Computed values

compound & symmetry & functional & lowest intraband plasma frequency over all polarization directions [eV] & ω$_p$ (maximum over directions) [eV] & root mean square Fermi velocity [10⁵ m/s] & resistivity scaling figure of merit ρ$_0$ × λ [10⁻¹⁶ Ω m²] & ρλ along the best axis [10⁻¹⁶ Ω m²] & resistivity–mean free path product along the least favorable axis [10⁻¹⁶ Ω m²] \\
\hline
Y$_5$Co$_2$Bi & I4/mcm & PBEsol & 2.10 & 2.29 & 1.98 & 20.9 & 20.2 & 22.3 \\
CsCr$_3$S$_3$ & Fmmm & r2SCAN & 0.46 & 2.43 & 2.48 & 33.0 & 21.5 & 456.4 \\